According to HSE, CaGeO3 [P-1] has a theoretical Eg of 5.21 eV.
At the r²SCAN level, a neutral Ni vacancy defect in IrNiPr2 [P2_1/m] (Ni-rich) shows a defect formation energy of 0.46 eV.
At the r²SCAN level, the FeCa2N2(010) surface [C2/m] shows a surface energy per unit area of 1.00 J/m2.
At the r²SCAN level, Zr5CN4 [R-3m] shows an elongation of the equilibrium morphology of 1, a flatness of the equilibrium crystal shape of 1.01, a Wulff-averaged surface energy of 1.619 J/m2, a formation energy of a 5 nm nanoparticle of -1.587 eV atom⁻¹ and a Wulff crystal sphericity of 0.81.